r2SCAN with HSE06 band edges run on a-Al2O3 with a largely disordered BeSc overlayer, interfacial oxygen 2 nm⁻² (remark: a learned potential made the glass; doubtful) finished: Schottky barrier Φp = 5.21 eV
DFT (r2SCAN) run on a-Ta0.6Ti0.4O2.3/InGaAs2 heterojunction (remark: a learned potential made the glass; this method failed its lab check) finished: insulator density = 5.520 g/cc, insulator ε∞ = 4.055